Simulation summary

SrPuV2O8 (I-4m2) by r²SCAN => magnetic polarization J 0.27 T
ZrMnRhIr (F-43m) by r²SCAN => magnetic polarization J 0.91 T, spin polarisation at the Fermi level 54 %
La3GaAl3 (C2/m) by r²SCAN => magnetic polarization J 0.069 T, spin polarisation at the Fermi level 45 %
FeCo (P21/m) by r²SCAN => magnetic polarization J 2.40 T, spin polarisation at the Fermi level -40 %; vs measured: FeCo (phase not stated): saturation magnetisation 2.4 T (298 K)
Ba2Ca3Ag2 (C2/m) by r²SCAN => magnetic polarization J 0.017 T, spin polarisation at the Fermi level -17 %
Ni7Ir (Fm-3m) by r²SCAN => magnetic polarization J 0.79 T, spin polarisation at the Fermi level -72 %
Fe4CoIr (C2/m) by r²SCAN => magnetic polarization J 2.27 T, spin polarisation at the Fermi level -42 %
YWFe6Co5 (Imm2) by r²SCAN => magnetic polarization J 1.61 T, spin polarisation at the Fermi level -47 %
AcMo(PO4)2 (P-3) by r²SCAN+U => magnetic polarization J 0.22 T
Sc3FeGa5 (Amm2) by r²SCAN => magnetic polarization J 0.13 T, spin polarisation at the Fermi level -61 %
La12Co6Si (Im-3) by r²SCAN => magnetic polarization J 0.015 T, spin polarisation at the Fermi level -3 %
MnAu3Zn4 (I4/mmm) by r²SCAN => magnetic polarization J 0.39 T, spin polarisation at the Fermi level 7 %